Computed values

Mn$_5$CoN$_2$ (space group Cmmm) / r2SCAN / density: 6.49 g/cm³ / energy above competing phases: 58 meV/atom / cohesive energy: 4.20 eV/atom / states at Fermi level: 0.20 per eV per atom
CaMg$_3$AlO$_4$N (space group R3m) / r2SCAN / density: 3.63 g/cm³ / energy above competing phases: 152 meV/atom / cohesive energy: 5.30 eV/atom
Ba$_4$Zn$_2$O (space group P4/nmm) / r2SCAN / density: 4.24 g/cm³ / energy above competing phases: 147 meV/atom / cohesive energy: 2.75 eV/atom / states at Fermi level: 0.63 per eV per atom
Ta$_2$HS (space group P4/nmm) / r2SCAN+rVV10 / density: 12.64 g/cm³ / energy above competing phases: 164 meV/atom / cohesive energy: 6.01 eV/atom / states at Fermi level: 0.41 per eV per atom
Zn4TeO7 (space group F-43m) / r2SCAN / density: 5.31 g/cm³ / energy above competing phases: 123 meV/atom / cohesive energy: 3.71 eV/atom
MgTa2O6 (space group R3) / r2SCAN / density: 7.36 g/cm³ / energy above competing phases: 58 meV/atom / cohesive energy: 6.91 eV/atom
In$_5$P$_8$S$_5$ (space group C2) / optB86b-vdW / density: 3.70 g/cm³ / energy above competing phases: 41 meV/atom
ZrSi2-type HfSi$_2$ / OFR2 / density: 8.07 g/cm³ / states at Fermi level: 0.22 per eV per atom [measured: density 7.98 g/cm³]
ThCdAs$_2$ (space group P3m1) / r2SCAN+rVV10 / density: 7.29 g/cm³ / energy above competing phases: 130 meV/atom / cohesive energy: 4.30 eV/atom
Hf$_{12}$Pb$_5$B$_6$Bi$_4$ (space group P-62m) / PBEsol / density: 12.06 g/cm³ / energy above competing phases: 56 meV/atom / states at Fermi level: 0.39 per eV per atom
Sr$_3$Ca$_3$CuNi$_4$O$_{15}$ (space group P1) / r2SCAN / density: 4.96 g/cm³ / energy above competing phases: 28 meV/atom / cohesive energy: 4.98 eV/atom
TaAlB$_4$ (space group Cmcm), spin-unpolarized / r2SCAN / density: 7.85 g/cm³ / states at Fermi level: 0.071 per eV per atom
ordered GaSb$_{0.2}$As$_{0.8}$ (space group Cmc2$_1$) / r2SCAN / density: 5.34 g/cm³ / energy above competing phases: 32 meV/atom / cohesive energy: 3.19 eV/atom
As2O5 (space group P21/c) / r2SCAN+rVV10 / density: 4.89 g/cm³ / energy above competing phases: 54 meV/atom / cohesive energy: 4.12 eV/atom [measured: As2O5 (P212121): cohesive energy 4.32 eV per atom; As2O5 (phase not stated): density 4.32 g/cm³ (amorphous powder)]
La4YON4 (space group C2/m) / PBEsol / density: 7.00 g/cm³ / energy above competing phases: 17 meV/atom / states at Fermi level: 0.18 per eV per atom
triclinic PtRhSe2IF (space group P-1, no. 2) / rev-vdW-DF2 / density: 6.83 g/cm³ / energy above competing phases: 71 meV/atom / states at Fermi level: 0.18 per eV per atom